DFT results

With r²SCAN+rVV10, we obtain for Ge1 Se3 (P2₁/m, No. 11) (+0.8% biaxial strain in the (001) plane) a longest center-to-vertex distance in the Ge coordination polyhedron of 3.100 Å. Calculations on Pd2 Pt1 W1 (I4/mmm, No. 139) with MACE-MPA-0 (machine-learned potential) yield a lowest ω_opt(Γ) (< 0 if imaginary) of 84.20 cm^-1. With r²SCAN+D3(BJ)-ATM, we obtain for CCl2F3I (Cmce) (-2.4% uniaxial strain along [001]) a cell volume per atom of 21 Å³ per atom. Calculations on As1 Au4 Bi2 P1 Sr4 (P3m1, No. 156) with PET-MAD-S 1.6 (machine-learned potential) yield a single-crystal elastic constant C44 of 24.45 GPa, a ν_VRH of 0.287, a longitudinal sound speed in the polycrystalline material of 3.136 km/s, a S-wave velocity of the polycrystalline material of 1.713 km/s and a Debye temperature derived from elastic moduli of 189.3 K.